DFT results

RbMnP (P4/nmm) by DFT-LDA (remark: doubtful: it includes the strain energy of another functional's geometry) → E_form -0.4 eV atom⁻¹